First-principles data

compound  space group  method  remark  magnetic moment per atom [μ_B/atom]
Co5MnN2  Cmmm, orthorhombic  r2SCAN  -  0.0
P15S2  P1, triclinic  r2SCAN+rVV10  -  0.0
BiAg2Cl2F3  P-1, triclinic  HSE06  -  0.0
Si39C41  I-4, tetragonal  r2SCAN  -  0.0
SnNiNb  F-43m, cubic  r2SCAN  -  0.0
AlB2-type Zn2Sc  -  r2SCAN  -  0.0
AlBaSi  P213, cubic  r2SCAN  -  0.0
VScC2  R-3m, rhombohedral  r2SCAN  -  0.0
Al16BiAg15Se24S8  P1, triclinic  r2SCANh  -  0.0
cubic perovskite VSrO3  -  HSE06  -  0.0
Re2NbTa  Fm-3m, cubic  PBEsol  -  0.0
KNbTeO6  Ima2  HSE06  -  0.0
orthorhombic SnCu4S4  -  r2SCAN  -  0.0
AlI3  P21/c, monoclinic  r2SCAN+rVV10  -  0.0
Al2Zn4SbAsSe4  C2, monoclinic  r2SCAN  -  0.0
Mo6HTe8  R-3  r2SCAN  -  0.0
CaZnGe  P63/mmc  PBEsol  -  0.0
pyroxmangite (MnSiO3)  P-1  r2SCAN+U  the magnetic order is undecided  0.0
Ti3C  P-6m2, hexagonal  PBEsol  -  0.0
In5LaBa2As6  P3m1, trigonal  r2SCAN  -  0.0
Ta3FeCo8  C2/m  r2SCAN  -  0.5
InSCl  R3m, rhombohedral  r2SCAN+rVV10  -  0.0
Zr3Sr2N5  P21/m, monoclinic  PBEsol  -  0.0
AuAg32Li7F40  P2, monoclinic  r2SCAN  -  0.0
Cs2SnI6O18  R-3, rhombohedral  r2SCAN  -  0.0
CuLiP2N4  I-4, tetragonal  r2SCAN  -  0.0
tetragonal MoSrO4  -  r2SCAN  -  0.0
Nb2GaLiSe4Cl3  R3, rhombohedral  optB86b-vdW  -  0.0
Zn3GeO2N2  Pmc21, orthorhombic  HSE06  -  0.0
TeO3  Pnma  r2SCAN+rVV10  -  0.0
Pd9Y3Sr2P7  P-6, hexagonal  r2SCAN+rVV10  -  0.0
HgSe  C2/c, monoclinic  PBEsol  -  0.0